DFT results

Formula  Space group  Case  Method  Electronic density of states near the Fermi level (within about 0.4 eV) [states/eV per atom]
Ag6AlBi  Pmm2  Zn substituting for Al, 1 in 4  DFT-PBEsol  0.273